Calculated properties

CH₃C* + O* → CH₂C* + OH* on Mo(321); harmonic transition-state theory on r²SCAN+rVV10//rev-vdW-DF2 (remark: the same calculation in rev-vdW-DF2 missed its lab check on barriers); log10 of the forward rate coefficient in s⁻¹ per surface site at 200 °C, for unit coverages of the reactants: 0.2; log10 of the forward rate coefficient in s⁻¹ per surface site at 300 °C, for unit coverages of the reactants: 2.4; log10 of the forward rate coefficient in s⁻¹ per surface site at 400 °C, for unit coverages of the reactants: 4.0; log10 of the reverse rate constant in s⁻¹ at 300 °C, per site at unit coverages: 3.5
reaction Hf(N(CH3)2)(NH)* → Hf(HN(CH3)2)N* on Hf/N-terminated HfN(100); harmonic transition-state theory on rev-vdW-DF2 (remark: this method missed its lab check on barriers; the program warned about an electronic state); log10 k_fwd (s⁻¹) at 200 °C: -8.3; log10 k_fwd (s⁻¹) at 300 °C: -4.4; log10 k_fwd (s⁻¹) at 400 °C: -1.7; base-10 logarithm of the reverse reaction rate constant in s⁻¹ at 300 °C: 8.6
the reaction AlClI2* → AlClI* + I* on Al-terminated γ-TiAl(110); harmonic transition-state theory on rev-vdW-DF2 (remark: this method missed its lab check on barriers; no saddle was found on the path); log10 k_fwd (s⁻¹) at 200 °C: 12.7; log10 k_fwd (s⁻¹) at 300 °C: 12.9; log10 k_fwd (s⁻¹) at 400 °C: 13.0; log10 of the reverse rate constant in s⁻¹ at 300 °C, per site at unit coverages: 12.6; log₁₀ of the surface reaction probability per collision from the gas phase at 300 °C: 0.0
surface reaction SiHCl₂_ads → SiHCl_ads + Cl_ads on CoSi₂(110), Co/Si termination; harmonic transition-state theory on optB88-vdW//rev-vdW-DF2 (remark: the same calculation in rev-vdW-DF2 missed its lab check on barriers); log10 k_fwd (s⁻¹) at 200 °C: 9.8; log10 k_fwd (s⁻¹) at 300 °C: 10.4; log10 k_fwd (s⁻¹) at 400 °C: 10.8; log10 of the reverse rate constant in s⁻¹ at 300 °C, per site at unit coverages: 10.1
the reaction N(CH3)2* → CH3NCH2* + H* on Si-terminated TaSi2(10-12); harmonic transition-state theory on r²SCAN+rVV10//rev-vdW-DF2 (remark: the same calculation in rev-vdW-DF2 missed its lab check on barriers); log10 k_fwd (s⁻¹) at 200 °C: -1.7; log10 k_fwd (s⁻¹) at 300 °C: 1.0; log10 k_fwd (s⁻¹) at 400 °C: 3.0; log10 of the reverse rate constant in s⁻¹ at 300 °C, per site at unit coverages: 2.0
the reaction Ru(tmm)(CO)3* → Ru(tmm)(CO)2* + CO* on Ru(0001) precovered with 7.5 NH per nm², 1.59 nm² cell, tmm: trimethylenemethane; harmonic transition-state theory on r²SCAN+rVV10//rev-vdW-DF2 (remark: the same calculation in rev-vdW-DF2 missed its lab check on clean surfaces' barriers; the barrier may be too high, as the path starts above the reactants' lowest state; an earlier saddle may be higher; may be too fast, as any rise to the separated fragments isn't counted); log10 k_fwd (s⁻¹) at 200 °C: 6.9; log10 k_fwd (s⁻¹) at 300 °C: 8.1; log10 k_fwd (s⁻¹) at 400 °C: 9.0; log10 of the unblocked reaction probability per gas-surface encounter at 300 °C (no blocking by the layer): 0.0
MoOCl₄* dissociation to MoOCl₃* + Cl* over Si-precovered, Si-terminated tetragonal MoSi₂(112) (16.9 adatoms/nm²), slab cell with a surface area of 1.24 nm²; harmonic transition-state theory on optB88-vdW//rev-vdW-DF2 (remark: the same calculation in rev-vdW-DF2 missed its lab check on clean surfaces' barriers; the surface itself rearranges; the layer rearranges into a lower form than its reference; the layer has a lower arrangement that the search missed; the saddle has no imaginary mode on a rigid slab; counts from the reactant's rearranged layer; the saddle is mainly another motion than the bond's breaking; may be too fast, as any rise to the separated fragments isn't counted); log10 k_fwd (s⁻¹) at 200 °C: 10.3; log10 k_fwd (s⁻¹) at 300 °C: 10.7; log10 k_fwd (s⁻¹) at 400 °C: 11.0
decomposition step of surface-bound cyclic C(CH₂CH₃)CH₂CH₂CH₂CH to cyclic C(CH₂CH₃)CH₂CH₂CHCH plus adsorbed H on Al/Co-terminated CoAl(110); harmonic transition-state theory on r²SCAN+rVV10//rev-vdW-DF2 (remark: the same calculation in rev-vdW-DF2 missed its lab check on barriers; the slab's lower magnetic state isn't used); log10 k_fwd (s⁻¹) at 200 °C: 11.9; log10 k_fwd (s⁻¹) at 300 °C: 12.1; log10 k_fwd (s⁻¹) at 400 °C: 12.2; log10 of the reverse rate constant in s⁻¹ at 300 °C, per site at unit coverages: 6.3; log₁₀ of the surface reaction probability per collision from the gas phase at 300 °C: 0.0
the reaction SiCl* + H* → HCl* + Si* on Si-terminated C49-TiSi2(021) (axes a < c < b); harmonic transition-state theory on rev-vdW-DF2 (remark: this method missed its lab check on barriers); log10 of the forward rate coefficient in s⁻¹ per surface site at 200 °C, for unit coverages of the reactants: -4.6; log10 of the forward rate coefficient in s⁻¹ per surface site at 300 °C, for unit coverages of the reactants: -1.5; log10 of the forward rate coefficient in s⁻¹ per surface site at 400 °C, for unit coverages of the reactants: 0.7; log10 of the reverse rate constant in s⁻¹ at 300 °C, per site at unit coverages: 10.2
surface reaction CH₂CH_ads → C₂H₂_ads + H_ads on TiN(100), N/Ti termination; harmonic transition-state theory on rev-vdW-DF2 (remark: this method missed its lab check on barriers); log10 k_fwd (s⁻¹) at 200 °C: -4.1; log10 k_fwd (s⁻¹) at 300 °C: -1.4; log10 k_fwd (s⁻¹) at 400 °C: 0.5; log10 of the reverse rate constant in s⁻¹ at 300 °C, per site at unit coverages: 10.8
Cl loss from adsorbed Mo(NH₂)Cl to give Mo(NH₂)* and Cl* on β-Mo₂N(001) with Mo/N termination; harmonic transition-state theory on r²SCAN+rVV10//rev-vdW-DF2 (remark: the same calculation in rev-vdW-DF2 missed its lab check on barriers; the program warned about an electronic state); log10 k_fwd (s⁻¹) at 200 °C: 6.0; log10 k_fwd (s⁻¹) at 300 °C: 7.2; log10 k_fwd (s⁻¹) at 400 °C: 8.1
scission of surface-bound Si(CH₃)₂(CHCH₂) into surface-bound Si(CH₃)(CHCH₂) and CH₃ on Cu(111); harmonic transition-state theory on rev-vdW-DF2 (remark: this method missed its lab check on barriers); log10 k_fwd (s⁻¹) at 200 °C: -1.0; log10 k_fwd (s⁻¹) at 300 °C: 1.5; log10 k_fwd (s⁻¹) at 400 °C: 3.3; log10 of the reverse rate constant in s⁻¹ at 300 °C, per site at unit coverages: 9.1
reaction iPr-amd* → CH3CH(CH3)NCCH3* + CH3CH(CH3)N* on Al-terminated θ-CuAl2(001), iPr-amd: N,N'-diisopropylacetamidinate; harmonic transition-state theory on RPBE//rev-vdW-DF2; log10 k_fwd (s⁻¹) at 200 °C: 5.6; log10 k_fwd (s⁻¹) at 300 °C: 6.7; log10 k_fwd (s⁻¹) at 400 °C: 7.5; log10 of the reverse rate constant in s⁻¹ at 300 °C, per site at unit coverages: -2.2
reaction O2* → 2 O* on Si-terminated MnP-type RhSi(011) (axes b < a < c); harmonic transition-state theory on rev-vdW-DF2 (remark: this method missed its lab check on barriers; it probably has a faster way to split); log10 k_fwd (s⁻¹) at 200 °C: 13.0; log10 k_fwd (s⁻¹) at 300 °C: 13.0; log10 k_fwd (s⁻¹) at 400 °C: 13.0; log10 of the reverse rate constant in s⁻¹ at 300 °C, per site at unit coverages: -7.5; log₁₀ of the surface reaction probability per collision from the gas phase at 300 °C: 0.0
surface reaction Al(CH₃)₂Cl_ads → Al(CH₃)₂_ads + Cl_ads on RhAl(110), Al/Rh termination; harmonic transition-state theory on RPBE//rev-vdW-DF2; log10 k_fwd (s⁻¹) at 200 °C: 11.5; log10 k_fwd (s⁻¹) at 300 °C: 11.7; log10 k_fwd (s⁻¹) at 400 °C: 11.9; log10 of the reverse rate constant in s⁻¹ at 300 °C, per site at unit coverages: 12.1; log₁₀ of the surface reaction probability per collision from the gas phase at 300 °C: -2.1
reaction Rh(C2H4)2(Cp)* → Rh(C2H4)(Cp)* + C2H4* on Rh(111) precovered with 3.8 NH per nm², slab cell with a surface area of 1.57 nm²; harmonic transition-state theory on optB88-vdW//rev-vdW-DF2 (remark: the same calculation in rev-vdW-DF2 missed its lab check on clean surfaces' barriers; only an estimate, as no saddle converged; may be too fast, as any rise to the separated fragments isn't counted); log10 k_fwd (s⁻¹) at 200 °C: 4.0; log10 k_fwd (s⁻¹) at 300 °C: 6.0; log10 k_fwd (s⁻¹) at 400 °C: 7.4